Computed values

α-cristobalite SiO2 (101) with 4.9 Q3 silanols/nm², after 4.9 HCl/nm² was added, one impact of a neutral 25 eV Ar atom, 0° incidence, aim 0.1 Å from the highest Si atom, line of flight 1.42 Å from Cl at +2.3 Å and 0.07 Å from H at +0.8 Å relative to the top, T_slab = 0 K / r2SCAN molecular dynamics (remark: not checked against measurements; the total energy wasn't well conserved; one trajectory, not a mean) / Ar kinetic energy after reflection 0.46 eV / ratio of outgoing to incoming kinetic energy for scattered argon 1.8 % / kinetic energy of the HCl (loose before the impact) ejected from the front (the lower of its 2 distinct values) 1.90 eV / kinetic energy of the HCl (loose before the impact) ejected from the front (the higher of its 2 distinct values) 1.93 eV / rotational and vibrational kinetic energy of the HCl (loose before the impact) ejected from the front (as it comes clear, the lower of its 2 distinct values) 0.02 eV / rotational and vibrational kinetic energy of the HCl (loose before the impact) ejected from the front (as it comes clear, the higher of its 2 distinct values) 0.19 eV
GaN(0001) with three Cl for every four top Ga atoms, one impact of a neutral 35 eV Ar atom, incident along the surface normal, on a trajectory passing 1.42 Å from the Cl atom 1.8 Å above the top and 0.16 Å from the Ga atom 0.1 Å below the top, substrate at 0 K / PBEsol molecular dynamics (remark: not checked against measurements; one trajectory, not a mean) / Ar kinetic energy after reflection 5.22 eV / ratio of outgoing to incoming kinetic energy for scattered argon 14.9 %